NiKC13NF4 (space group P1, No. 1) | HSE06 hybrid DFT | calculated band gap Eg 0.29 eV
boron phosphate (space group P4_2/m, No. 84) | r2SCAN+rVV10 | calculated band gap Eg 7.37 eV